{"compound": "NiAl(110) in contact with Si-terminated Ti₃SiC₂(0001) (312 MAX structure)", "method": "r2SCAN+rVV10", "work of separation (WoS) [J/m^2]": 3.07, "work of adhesion (limited to the metal's work of cohesion) [J/m^2]": 3.07, "θc [°]": 58, "equilibrium interfacial distance d0 [angstrom]": 1.88}
{"compound": "LuSi on Si(111), with interfacial Ti", "method": "r²SCAN", "energy per unit interface area [J/m^2]": 0.58}
{"compound": "β-In0.5Ga1.5O3/β-AlIn0.5Ga0.5O3 on β-In0.5Ga1.5O3(010)", "method": "a dielectric-dependent hybrid+SOC", "conduction band offset ΔEc (positive if lower in β-In₀.₅Ga₁.₅O₃) [eV]": 0.544, "calculated bandgap of β-In₀.₅Ga₁.₅O₃ [eV]": 4.401, "calculated bandgap of β-AlIn₀.₅Ga₀.₅O₃ [eV]": 5.004}
{"compound": "rock-salt NaH(100) with a tetragonal Si₃Ge(110) [diamond structure (100)] overlayer", "method": "r2SCAN+rVV10", "work of interfacial separation [J/m^2]": 0.95, "d_min (film–substrate) [angstrom]": 1.58, "interface dipole [eV]": 2.86}